First-principles data

- regular N atom near the interface of nitrided SiO2 on the polar faces of 4H-SiC, 1.0 Å into the 4H-SiC from interface 2, the C face, (000-1), of 4H-SiC against nitrided SiO2, total charge +1, reaction: H in a bond of the channel → H on the interface's N: HSE06 + transition-state theory with a kT/h prefactor (remark: one path at one site in one model; the reactants have a lower arrangement; not checked against measurements) log10 k<sub>f</sub> (k<sub>f</sub> in s⁻¹, ZPE-corrected) at 125 °C 9.4, log10 k<sub>f</sub> (k<sub>f</sub> in s⁻¹, ZPE-corrected) at 400 °C 11.1